First-principles data

| Crystal | Symmetry | System | Method | Result |
|---|---|---|---|---|
| Sn2Si3C4Ge | R3m | at 1.5 GPa | DFT (PBEsol) | minimum optical phonon frequency ω_min at the Γ point (imaginary modes negative) 63.49 cm^-1 |
| AgO | P42/mmc | - | BEEF-vdW | minimum optical phonon frequency ω_min at the Γ point (imaginary modes negative) 112.1 cm^-1 |
| AlBP2 | R3m | under uniaxial strain of -1% in the [0001] direction | PET-OMat-S (machine-learned potential) | minimum optical phonon frequency ω_min at the Γ point (imaginary modes negative) 138.5 cm^-1; κ_l,avg (300 K) 61.49 W/(m K); phonon thermal conductivity perpendicular to the c-axis at 300 K 59.53 W/(m K); κ_L along the c axis at 300 K 65.42 W/(m K); directionally averaged lattice thermal conductivity at 300 K without isotope scattering 62.18 W/(m K) |
| CsRbHCl | R3m | +1.6% (0001) biaxial strain, out-of-plane dimension fixed | DFT-LDA | minimum optical phonon frequency ω_min at the Γ point (imaginary modes negative) 56.48 cm^-1 |
| Ba2HFI2 | P-4m2 | under uniaxial strain of +0.8% in the [110] direction | r2SCAN meta-GGA | minimum optical phonon frequency ω_min at the Γ point (imaginary modes negative) 63.98 cm^-1; average ε_∞ 3.818; static refractive index n(0) averaged over directions 1.954 |
| ZrW3B4 | Pmm2 | - | PET-OMAD-S (machine-learned potential) | minimum optical phonon frequency ω_min at the Γ point (imaginary modes negative) 110.9 cm^-1 |
| CH5NO2 | Pc | under 1 GPa | rVV10 | minimum optical phonon frequency ω_min at the Γ point (imaginary modes negative) 56.92 cm^-1 |
| ZrHfZn4 | F-43m | - | HSE06 hybrid DFT | minimum optical phonon frequency ω_min at the Γ point (imaginary modes negative) 97.55 cm^-1 |
| Pt2CdCu | P4/mmm | - | DFT (PBEsol) | minimum optical phonon frequency ω_min at the Γ point (imaginary modes negative) 82.75 cm^-1; basal-plane ρ_e-ph at 300 K 4.004 uOhm cm; phonon-limited electrical resistivity ρ_c at 300 K 4.307 uOhm cm; λ 0.164; electronic mean free path at T = 300 K 25.44 nm |
| CdTiSeO6 | P312 | - | HSE06 hybrid DFT | minimum optical phonon frequency ω_min at the Γ point (imaginary modes negative) 90.62 cm^-1 |
| TaVSn2 | I4mm | - | DFT (PBEsol) | minimum optical phonon frequency ω_min at the Γ point (imaginary modes negative) 68.39 cm^-1 |
| chalcopyrite AgInTe2 | - | under uniaxial strain of +1.5% in the [110] direction | PET-MAD-S 1.6 (machine-learned potential) | minimum optical phonon frequency ω_min at the Γ point (imaginary modes negative) 30.01 cm^-1 |
| Ni2Ge | P6_3/mmc | - | HSE12+SOC | minimum optical phonon frequency ω_min at the Γ point (imaginary modes negative) 95.90 cm^-1 |
| CaMg3Bi2N6 | P1 | - | r2SCAN meta-GGA | minimum optical phonon frequency ω_min at the Γ point (imaginary modes negative) 97.21 cm^-1 |
| Ru2Si | Fm-3m | - | DFT (PBEsol) | minimum optical phonon frequency ω_min at the Γ point (imaginary modes negative) 196.7 cm^-1; λ 1.049; electronic mean free path at T = 300 K 2.521 nm |
| Cd2Hg2SeS2Te | Pm | - | SevenNet-l3i5 (machine-learned potential) | minimum optical phonon frequency ω_min at the Γ point (imaginary modes negative) 18.28 cm^-1 |
| K2Li2ZrSe4 | C2/m | - | r2SCAN meta-GGA | minimum optical phonon frequency ω_min at the Γ point (imaginary modes negative) 61.74 cm^-1 |
| rock-salt InN | - | under uniaxial strain of -1.5% in the [110] direction | GFN1-xTB (tight binding) | minimum optical phonon frequency ω_min at the Γ point (imaginary modes negative) 251.5 cm^-1 |
| Al2SbAs | P4/mmm | under uniaxial strain of +2.4% in the [110] direction | WC | minimum optical phonon frequency ω_min at the Γ point (imaginary modes negative) -91.72 cm^-1 |
| Au2Cu | I4/mmm | - | EAM (force field) | minimum optical phonon frequency ω_min at the Γ point (imaginary modes negative) 77.35 cm^-1 |
| SrCaAu2Ga2 | P-3m1 | +1.5% uniaxial strain along [1-100], other dimensions held | SevenNet-0 (machine-learned potential) | minimum optical phonon frequency ω_min at the Γ point (imaginary modes negative) 39.77 cm^-1 |
| PtAg3 | Pm-3m | - | PET-OMAD-S (machine-learned potential) | minimum optical phonon frequency ω_min at the Γ point (imaginary modes negative) 113.1 cm^-1 |
| In5AlAs6 | P3m1 | - | PET-MAD-S 1.6 (machine-learned potential) | minimum optical phonon frequency ω_min at the Γ point (imaginary modes negative) 29.67 cm^-1 |
| CaBr2 | Fm-3m | - | DFT (PBEsol) | minimum optical phonon frequency ω_min at the Γ point (imaginary modes negative) 120.8 cm^-1 |